Simulation summary

rVV10 run on triclinic C4Cl4S3 in P-1, at 4.5 GPa finished: calculated minimum direct band gap = 1.346 eV
HSE06 hybrid DFT run on tetragonal PbHfN2 in P4/nmm, in the unit cell of BaHfN2 finished: calculated minimum direct band gap = 1.195 eV, hole effective mass (harmonic mean over directions) = 0.325 m_e
HSE06@PBE run on tetragonal CsRbH2 in P4/mmm, (110) in-plane biaxial strain of +2.4% finished: calculated minimum direct band gap = 3.782 eV
DD-r2SCANH run on monoclinic C7H5BrO2 in P21 finished: calculated minimum direct band gap = 4.544 eV
r2SCAN meta-GGA run on triclinic Cu4B4TeSSe6 in P1 finished: calculated minimum direct band gap = 1.574 eV
GLLB-SC run on monoclinic Si2H2Cl4 in P21/c, at 6 GPa finished: calculated minimum direct band gap = 6.799 eV
LDA+U run on Cs2Li4MoO6 in P-3m1 finished: calculated minimum direct band gap = 2.471 eV
SOGGA11-X run on orthorhombic AtIBr2 in Cmc21, at 2 GPa finished: calculated minimum direct band gap = 2.431 eV
OFR2 run on tetragonal YInOSe2 in P4/nmm finished: calculated minimum direct band gap = 0.933 eV
r2SCAN+rVV10 run on GeSb2Se4, sheet finished: calculated minimum direct band gap = 0.528 eV
GW (G0W0 from r2SCAN) run on GaAlAs2 in Pmc21 finished: calculated minimum direct band gap = 2.013 eV
B3PW91 run on tetragonal CsBe4As3 in P4/mmm, uniaxially strained by -3% along [001] finished: calculated minimum direct band gap = 1.729 eV
HSE06 hybrid DFT run on MgSc2SnO6 in R3 finished: calculated minimum direct band gap = 5.482 eV
HSE06+D3(BJ) run on C6H4BCl3N2Se in C2/m, at 6 GPa finished: calculated minimum direct band gap = 2.003 eV, hole effective mass (harmonic mean over directions) = 1.249 m_e
GAM run on MgBr2 in Fm-3m finished: calculated minimum direct band gap = 2.413 eV [expt.: MgBr2 (P-3m1): band gap = 8.2 eV]
rVV10 run on Sb4TeSe3Cl4 in P3m1, on the lattice of Sb4TeSe3Br4 finished: calculated minimum direct band gap = 0.904 eV